CsIr$_2$Bi$_2$ (space group I4/mmm) by r2SCAN -> magnetization M 0.00 Bohr magnetons per atom
ZrSn$_2$S$_6$ (space group P2$_1$/m) by r2SCAN -> magnetization M 0.00 Bohr magnetons per atom
CsPt3Pb3Bi (space group R-3m) by r2SCAN -> magnetization M 0.00 Bohr magnetons per atom
PbMgSe2 (space group Pmn21) by rev-vdW-DF2 -> magnetization M 0.00 Bohr magnetons per atom
LuO(OH) (space group P2$_1$/m) by r2SCAN+rVV10 -> magnetization M 0.00 Bohr magnetons per atom
Pd$_2$PtAg (space group Cmmm) by r2SCAN -> magnetization M 0.00 Bohr magnetons per atom
NaSbN$_2$ (space group R-3m) by r2SCAN -> magnetization M 0.00 Bohr magnetons per atom
ScRu$_3$Si$_2$ (space group P6/mmm) by r2SCAN+rVV10 -> magnetization M 0.15 Bohr magnetons per atom
InF (space group Cmcm) by r2SCAN+rVV10 -> magnetization M 0.00 Bohr magnetons per atom
Zr$_2$SnN (space group P6$_3$/mmc) by r2SCAN -> magnetization M 0.00 Bohr magnetons per atom
KCu$_6$Se$_6$ (space group Fmmm) by r2SCAN -> magnetization M 0.00 Bohr magnetons per atom
KAlTe$_2$ (space group C2/c) by r2SCAN -> magnetization M 0.00 Bohr magnetons per atom
LaTcRuSi$_2$ (space group I-4m2) by r2SCAN -> magnetization M 0.00 Bohr magnetons per atom
KScSeS (space group R-3m) by r2SCAN+rVV10 -> magnetization M 0.00 Bohr magnetons per atom
TbFe2B2 (space group I4/mmm, no. 139) by r2SCAN (remark: 4f moments left out; the magnetic order is undecided) -> magnetization M 0.59 Bohr magnetons per atom
Li$_2$GeBr$_4$ (space group Pnma) by r2SCAN+rVV10 -> magnetization M 0.00 Bohr magnetons per atom
CaPd$_3$H$_2$ (space group P4/mmm) by r2SCAN -> magnetization M 0.00 Bohr magnetons per atom
YI$_3$ (space group Cmcm) by r2SCAN+rVV10 -> magnetization M 0.00 Bohr magnetons per atom
PrHF$_2$ (space group I4/mmm) by r2SCAN (remark: 4f moments left out) -> magnetization M 0.00 Bohr magnetons per atom
NbCrSi (space group P-62m) by r2SCAN -> magnetization M 0.73 Bohr magnetons per atom
BaZn$_2$Ge$_2$O$_7$ (space group Cmcm) by r2SCAN -> magnetization M 0.00 Bohr magnetons per atom
SrNi$_4$Ga (space group P-6m2) by PBEsol -> magnetization M 0.00 Bohr magnetons per atom
CsTi2Cu2As3 (space group P-4m2) by r2SCAN -> magnetization M 0.08 Bohr magnetons per atom
Cd2AsI (space group I-42d) by r2SCAN+rVV10 -> magnetization M 0.00 Bohr magnetons per atom